vacant O site near the boundary between non-crystalline La₂O₃ and non-crystalline SiO₂ (interface 1, depth 3.1 Å into a-La₂O₃, 4 lanthanum neighbors) was studied in TASK (remark: one site in one model; the glass itself may hold the carrier; a charge may be bound only by the small cell; the same calculation in HSE06 missed its lab check), where its thermodynamic charge-state transition energy (0/-1) measured from the valence band top of amorphous La₂O₃ equals 4.08 eV.